Simulation summary

Compound & Case & Functional & Remark & Result \\
\hline
free pair of neutral lithium and yttrium atoms & lowest electronic state found, classical scattering by the repulsive part of the potential, by centre-of-mass energy & scalar-relativistic MP2 & not checked against measurements; less sure, as one determinant describes the pair poorly & transport cross-section σ_tr at E = 100 eV 2.10 Å²; transport cross-section σ_tr at E = 300 eV 1.04 Å²; transport cross-section σ_tr at E = 1000 eV 0.429 Å²; transport cross-section σ_tr at E = 3000 eV 0.156 Å² \\
m-hafnia & substitutional B on the Hf site, net spin 1 μB at charge 0 and 0 μB at charge -1 & DFT-HSE06 & it has rearranged away from the named sites & acceptor ionization energy (0/-) 0.87 eV; (0/-) acceptor level below the conduction band 4.85 eV \\
amorphous InGaZnO_x (In/Ga/Zn molar ratio 4/1/1) & O vacancy (charge +1; the missing O was bonded to 4 In; nearest metals In at 1.8 Å, In at 2.1 Å, In at 2.2 Å, In at 2.6 Å and In at 3.6 Å) & DFT-r2SCAN & not checked against measurements; a learned potential made the glass; this form is never the stable one in HSE06 & standard deviation of the complete electron paramagnetic resonance line shape from hyperfine coupling to indium, gallium and hydrogen nuclei 206.9 mT; rms width of the whole ESR spectrum from In, Ga and H hyperfine coupling with the dominant nucleus omitted 70.5 mT; participation ratio P of the spin distribution (~170-atom cell, whole cell = 1) 0.069 \\
first transition state in the aqueous cleavage of the Si-Si bond of Si(SiH3)F2-SiH3 (a cluster model of silicon) by NH3 & 3 further explicit waters, etchant at 1 mol/L, associative path; at this point: Si-N forms and Si-O forms & B3LYP-D4/C-PCM & - & Si–Si(leaving group) distance 2.366 angstrom; imaginary-mode frequency ν_i (magnitude) 123 cm-1 \\
wurtzite aluminum nitride & substitutional Re on the Al site & DFT-HSE06 & - & ZPL for capture of a valence-band hole (initial charge state 0) 3.21 eV; reorganization energy for hole capture by the q = 0 defect 0.69 eV; mean phonon energy of the q → q + 1 hole-capture transition with q = 0 81 meV; lower limit on the Huang–Rhys factor for hole capture by a center of charge 0 8.5; classical energy barrier for hole capture by multiphonon emission at charge 0 2.29 eV; PL band maximum ħω_max for radiative capture of a VBM hole in charge state 0 2.52 eV \\
the gas-phase reaction Al(CH3CH(CH3)O)(CH3)2 + SiCl(OSiH3)3 → Al(CH3)2Cl + Si(OSiH3)3(OCH(CH3)2) & second reactant: a molecular model of a chloride; surface modeled: silica & transition-state theory with Eckart tunneling on PBE0-D3(BJ)//ωB97X-D3(BJ) & not checked against measurements; overstated, as the saddle lies below the reactants & log10 rate constant (cm3 molecule-1 s-1, 100 °C, high-P limit) -15.6; log10 rate constant (cm3 molecule-1 s-1, 200 °C, high-P limit) -16.1; log10 rate constant (cm3 molecule-1 s-1, 300 °C, high-P limit) -16.4; log10 rate constant (cm3 molecule-1 s-1, 400 °C, high-P limit) -16.6 \\
the gas-phase dissociative ionization e⁻ + InCl2(OH2) → InCl(OH2)⁺ + Cl + 2 e⁻ & - & CCSD(T)//ωB97X-D3(BJ) & not checked against measurements & thermodynamic threshold energy at 0 K 10.66 eV \\
amorphous SiO2 with 4.1 OH per nm² & reaction [C2H2N3]* + HfCl4 → Cl* + [C2H2N3]HfCl3 at a full inhibitor layer of 1,2,4-triazole (bound by triazole + OH* → C2H2N3* + H2O; 3.4 per nm²), 1.45 nm² cell & r2SCAN+rVV10 & an unconfirmed saddle; one patch of a glass that a learned potential made; the slab has a lower form & Hf–N distance between the reacting atoms in the transition state 2.45 angstrom; Cl–Si distance between the reacting atoms in the transition state 2.13 angstrom; Hf–Cl distance between the reacting atoms in the transition state 2.76 angstrom; N–Si distance between the reacting atoms in the transition state 2.50 angstrom \\
Au on W's site in free-standing monolayer 2H-WS2 & - & DFT-HSE06 & such values missed their lab check & (+/0) donor level above the valence band 0.56 eV; donor ionization energy (+/0) 1.81 eV; ε(+1/0) vs. vacuum -5.56 eV; acceptor ionization energy (0/-) 1.58 eV; (0/-) acceptor level below the conduction band 0.79 eV; ε(0/-1) vs. vacuum -4.54 eV \\
surface dissociation step AlI3* + * → AlI2* + I* on Al/Co-terminated CoAl(110) & - & harmonic transition-state theory on optB88-vdW//rev-vdW-DF2 & the same calculation in rev-vdW-DF2 missed its lab check on barriers; it probably has a faster way to split & log10 of the fraction of gas-phase collisions with the surface that lead to reaction at 300 °C 0.0 \\
amorphous In-Ga-Zn oxide (In:Ga:Zn = 5:1:3) & O atom (of a hydroxyl; neighbours Ga at 1.96 Å (which has 4 O), In at 2.27 Å (6 O), In at 2.30 Å (6 O); H at 1.001 Å; 1.0 Å from the defect) at interstitial H (charge +1; as a hydroxyl; nearest metals Zn at 2.4 Å, In at 2.6 Å, Ga at 2.6 Å, In at 2.8 Å and In at 3.1 Å) & LAK with a full core hole on r2SCAN geometries & such values missed their lab check; a learned potential made the glass & O K-edge onset energy relative to that of the same atom in the defect-free cell 1.91 eV; E_centroid(with defect) − E_centroid(without defect) for the same atom's O K-edge absorption 1.27 eV \\
amorphous In-Ga-Zn oxide (In:Ga:Zn = 3:2:1) & O atom (bonded to 2 In, 1 Ga and 1 Zn; 2.43 Å from the defect) at an O vacancy (charge 0; the missing O was bonded to 2 In and 2 Ga; nearest metals In at 1.9 Å, Ga at 2.2 Å, In at 2.3 Å, Ga at 2.4 Å and In at 2.9 Å) & HSE06 on r2SCAN geometries & such values missed their lab check; a learned potential made the glass & ¹⁷O quadrupole coupling C_Q (eQV_zz/h) 3.15 MHz \\